Simulation summary

compound; case; method; remark; quadrupole coupling C_Q of ⁶⁷Zn [MHz]
amorphous Ga-Zn oxide (Ga:Zn = 1:1); "Zn atom (bonded to 4 O; 2.80 Å from the defect) at interstitial H (charge +1; as a hydroxyl; nearest metals Ga at 2.4 Å, Zn at 2.7 Å, Ga at 2.8 Å, Zn at 2.8 Å and Ga at 3.4 Å)"; LAK on r2SCAN geometries; "such values missed their lab check; a learned potential made the glass"; -14.4